Computed values

GFN1-xTB (tight binding) run on GeSi5N8 (space group R-3m), -1% biaxial strain in the (0001) plane finished: energy relative to the unstrained cell = 3.136 meV/atom, mean in-plane stress, positive in tension = -5.588 GPa
PET-MAD-S 1.6 (machine-learned potential) run on tetragonal IrPd2NiGe2 (space group P-4m2, tetragonal), -1.6% uniaxial strain along [001] finished: energy relative to the unstrained cell = 2.797 meV/atom, uniaxial stress, positive in tension = -4.014 GPa
PET-OMat-S (machine-learned potential) run on ordered ZrS0.25Se1.75, 2D slab, +1.5% biaxial strain in its plane finished: energy relative to the unstrained cell = 4.197 meV/atom, mean in-plane stress, positive in tension = 1.060 N/m
MACE-MPA-0+D3(BJ) (machine-learned potential) run on rhombohedral La2PbTiO6 (space group R-3, rhombohedral), +1.2% biaxial strain in the (0001) plane finished: energy relative to the unstrained cell = 4.186 meV/atom, mean in-plane stress, positive in tension = 3.692 GPa
MACE-MPA-0 (machine-learned potential) run on orthorhombic MnAl2Te4 (space group Fmm2, orthorhombic), -2.4% biaxial strain in the (001) plane, other dimensions held finished: energy relative to the unstrained cell = 10.14 meV/atom, mean in-plane stress, positive in tension = -2.223 GPa
PET-OMat-S (machine-learned potential) run on tetragonal Fe3Ni2 (space group P4/mmm, tetragonal), -1% biaxial strain in the (001) plane finished: energy relative to the unstrained cell = 1.678 meV/atom, mean in-plane stress, positive in tension = -2.455 GPa
SevenNet-l3i5 (machine-learned potential) run on monoclinic FeAs4 (space group C2/c, monoclinic), +3% biaxial strain in the (100) plane finished: energy relative to the unstrained cell = 13.65 meV/atom, mean in-plane stress, positive in tension = 3.877 GPa
GGA-PBEsol run on rhombohedral ordered Sn0.75Si0.25O2 (space group R-3, rhombohedral), -1% biaxial strain in the (0001) plane finished: energy relative to the unstrained cell = 3.731 meV/atom, mean in-plane stress, positive in tension = -5.584 GPa
MACE-MPA-0+D3(BJ) (machine-learned potential) run on BaSrZr2O6 (space group P4/mmm), +2.4% uniaxial strain along [001] finished: energy relative to the unstrained cell = 6.984 meV/atom, uniaxial stress, positive in tension = 6.068 GPa
GGA-PBEsol run on 2H delafossite CuAlO2, -3% uniaxial strain along [0001] finished: energy relative to the unstrained cell = 16.00 meV/atom
GGA-PBE run on NaLaTi2O6 (space group I-42m), -2.25% uniaxial strain along [001] finished: energy relative to the unstrained cell = 5.138 meV/atom, uniaxial stress, positive in tension = -6.437 GPa
PET-MAD-S 1.6 (machine-learned potential) run on ordered MoSe0.5S1.5, 2D slab, -2.4% uniaxial strain along a shortest lattice vector finished: energy relative to the unstrained cell = 6.685 meV/atom, uniaxial stress, positive in tension = -3.050 N/m
bond-order (force field) run on cubic ZnTe, +1% biaxial strain in the (111) plane finished: energy relative to the unstrained cell = 1.629 meV/atom, mean in-plane stress, positive in tension = 0.926 GPa
PET-OMAD-S (machine-learned potential) run on Ga3TeS2, sheet, +3% uniaxial strain in its plane, at right angles to a shortest lattice vector, other dimensions held finished: energy relative to the unstrained cell = 5.691 meV/atom, uniaxial stress, positive in tension = 1.919 N/m
GGA-PBEsol run on BiSbTe3, sheet, +2% biaxial strain in its plane finished: energy relative to the unstrained cell = 5.640 meV/atom, mean in-plane stress, positive in tension = 1.371 N/m
PBE+D3(BJ) run on trigonal In3GaSe3S (space group P3m1, trigonal), -1.6% biaxial strain in the (0001) plane finished: energy relative to the unstrained cell = 4.143 meV/atom, mean in-plane stress, positive in tension = -1.498 GPa
SevenNet-l3i5 (machine-learned potential) run on RbCeOSe (space group Pmm2), +3.6% biaxial strain in the (001) plane finished: energy relative to the unstrained cell = 14.27 meV/atom, mean in-plane stress, positive in tension = 1.868 GPa
PET-OMat-S (machine-learned potential) run on trigonal ordered Si0.5Ge0.5 (space group P-3m1, trigonal), +2.4% biaxial strain in the (0001) plane finished: energy relative to the unstrained cell = 13.53 meV/atom, mean in-plane stress, positive in tension = 3.925 GPa
MACE-MPA-0+D3(BJ) (machine-learned potential) run on trigonal ordered HfS0.5Se1.5 (space group P3m1, trigonal), +2% biaxial strain in the (0001) plane, other dimensions held finished: energy relative to the unstrained cell = 7.853 meV/atom, mean in-plane stress, positive in tension = 2.575 GPa
LDA run on trigonal GeScSb3S7 (space group P3m1, trigonal), -3% uniaxial strain along [0001] finished: energy relative to the unstrained cell = 3.053 meV/atom, uniaxial stress, positive in tension = -1.581 GPa
Vashishta (force field) run on beta-cristobalite SiO2 (space group Fd-3m, cubic), -1.2% uniaxial strain along [111] finished: energy relative to the unstrained cell = 0.521 meV/atom, uniaxial stress, positive in tension = -0.763 GPa
PBE+D3(BJ) run on cubic CdTe (space group F-43m, cubic), +2.4% uniaxial strain along [001] finished: energy relative to the unstrained cell = 1.116 meV/atom, uniaxial stress, positive in tension = 0.476 GPa
MEAM (force field) run on orthorhombic TiNiAl (space group Amm2, orthorhombic), +1% uniaxial strain along [010] finished: energy relative to the unstrained cell = 0.602 meV/atom, uniaxial stress, positive in tension = 1.348 GPa
GGA-PBE run on Li5HfP3 (space group C2/c), -2.4% biaxial strain in the (001) plane finished: energy relative to the unstrained cell = 6.607 meV/atom, mean in-plane stress, positive in tension = -2.515 GPa